Crystal	Symmetry	measured	Functional	Result
ScPt3Ga6	P63/mcm, No. 193	-	r²SCAN	calculated density 10.65 g/cm³; energy relative to competing phases 176 meV per atom; cohesion energy 4.39 eV/atom; total DOS at the Fermi energy 0.45 per eV per atom
Co3GeSi5	P3m1, No. 156	-	r²SCAN	calculated density 5.61 g/cm³; energy relative to competing phases 56 meV per atom; cohesion energy 4.90 eV/atom; total DOS at the Fermi energy 0.32 per eV per atom
TaMn	Pm-3m, No. 221	-	PBEsol	calculated density 14.14 g/cm³; energy relative to competing phases -46 meV per atom; total DOS at the Fermi energy 0.25 per eV per atom
NaHoSe2	R-3m, No. 166	-	r2SCAN+rVV10	calculated density 5.79 g/cm³; energy relative to competing phases -156 meV per atom
InAlO3	P63/mmc	-	r²SCAN	calculated density 5.80 g/cm³; energy relative to competing phases 32 meV per atom; cohesion energy 5.45 eV/atom
LaIn5I8	I-4, No. 82	-	r2SCAN+rVV10	calculated density 5.37 g/cm³; cohesion energy 2.92 eV/atom
hexagonal delafossite YCuO2	-	-	r2SCAN+U	calculated density 4.99 g/cm³; energy relative to competing phases 15 meV per atom
Cu2Nb4O11	Cc	-	r2SCAN+U	calculated density 5.34 g/cm³; energy relative to competing phases 34 meV per atom
Nb2Fe4ZnSn	R-3m, No. 166	-	r²SCAN	calculated density 8.57 g/cm³; energy relative to competing phases 114 meV per atom; cohesion energy 4.51 eV/atom; total DOS at the Fermi energy 0.33 per eV per atom
Ac2HPO2	Pbcm, No. 57	-	r2SCAN+D4	calculated density 7.46 g/cm³
Cs2RbH3	P-3m1	-	r²SCAN	calculated density 3.74 g/cm³; energy relative to competing phases 31 meV per atom; cohesion energy 1.75 eV/atom
MgFe2F6	Pnnm	-	r2SCAN+U	calculated density 3.73 g/cm³; energy relative to competing phases 87 meV per atom
Li6Mg3CrGe2O12	P1, No. 1	-	r2SCAN+U	calculated density 3.21 g/cm³; energy relative to competing phases 26 meV per atom
GaSb	Pbcm, No. 57	GaSb (F-43m): cohesive energy = 139 kcal/mol (four-coordinate structure); GaSb (sphalerite, F-43m): density = 5.619 g/cm³	r2SCAN+rVV10	calculated density 6.32 g/cm³; energy relative to competing phases 220 meV per atom; cohesion energy 2.90 eV/atom; total DOS at the Fermi energy 0.17 per eV per atom
SnGe2Se3	P3m1, No. 156	-	r2SCAN+rVV10	calculated density 5.71 g/cm³; energy relative to competing phases 62 meV per atom; cohesion energy 3.54 eV/atom
Hg2Zn3Se5	Imm2, No. 44	-	r2SCAN+rVV10	calculated density 6.64 g/cm³; energy relative to competing phases 19 meV per atom; cohesion energy 2.58 eV/atom
Na3MgN	P4/nmm, No. 129	-	r²SCAN	calculated density 1.59 g/cm³; energy relative to competing phases 133 meV per atom; cohesion energy 2.13 eV/atom; total DOS at the Fermi energy 0.21 per eV per atom
PbSnO3	P63mc, No. 186	PbSnO3 (phase not stated): density = 8.1 g/cm³	r²SCAN	calculated density 6.91 g/cm³; energy relative to competing phases 202 meV per atom; cohesion energy 4.36 eV/atom
Mg2SbN3	Imm2, No. 44	-	r²SCAN	calculated density 4.35 g/cm³; energy relative to competing phases 46 meV per atom; cohesion energy 3.88 eV/atom
HfSe	R-3m, No. 166	-	rev-vdW-DF2	calculated density 9.04 g/cm³; energy relative to competing phases 437 meV per atom; total DOS at the Fermi energy 0.95 per eV per atom
LiPtH	P-6m2, No. 187	-	r2SCAN+rVV10	calculated density 10.23 g/cm³; energy relative to competing phases 210 meV per atom; cohesion energy 3.65 eV/atom; total DOS at the Fermi energy 0.16 per eV per atom
FeNiPt	P3112, No. 151	-	r²SCAN	calculated density 13.37 g/cm³; energy relative to competing phases 53 meV per atom; cohesion energy 5.22 eV/atom; total DOS at the Fermi energy 0.65 per eV per atom
Mn2AlPN4	I-4	-	r²SCAN	calculated density 4.34 g/cm³; energy relative to competing phases -29 meV per atom; cohesion energy 5.02 eV/atom
Ca5MgZn8O2N8	R-3m, No. 166	-	r²SCAN	calculated density 5.05 g/cm³; cohesion energy 3.77 eV/atom
LiSiB3	R-3m, No. 166	-	r²SCAN	calculated density 1.94 g/cm³; energy relative to competing phases 53 meV per atom; cohesion energy 5.13 eV/atom
Sc7SiS5	Cmcm, No. 63	-	r²SCAN	calculated density 3.48 g/cm³; energy relative to competing phases 15 meV per atom; cohesion energy 5.45 eV/atom; total DOS at the Fermi energy 0.63 per eV per atom
C15 GdAl2	-	density = 5.689 g/cm³ (X-ray density)	r²SCAN	calculated density 5.73 g/cm³; energy relative to competing phases -101 meV per atom; cohesion energy 4.31 eV/atom; total DOS at the Fermi energy 0.36 per eV per atom
KLaAl4Si4	P-3m1, No. 164	-	r²SCAN	calculated density 2.87 g/cm³; energy relative to competing phases 2 meV per atom; cohesion energy 4.07 eV/atom; total DOS at the Fermi energy 0.19 per eV per atom
PbS2	P2, No. 3	-	optB86b-vdW	calculated density 5.90 g/cm³; energy relative to competing phases 54 meV per atom
NiPb2	P42/mnm, No. 136	-	r²SCAN	calculated density 10.77 g/cm³; energy relative to competing phases 74 meV per atom; cohesion energy 3.36 eV/atom; total DOS at the Fermi energy 0.51 per eV per atom
Li2CrO3	C2/c, No. 15	-	r2SCAN+U	calculated density 3.87 g/cm³; energy relative to competing phases 49 meV per atom
Pt5Te6	R-3m	-	r2SCAN+D4	calculated density 11.15 g/cm³; energy relative to competing phases 0 meV per atom; total DOS at the Fermi energy 0.35 per eV per atom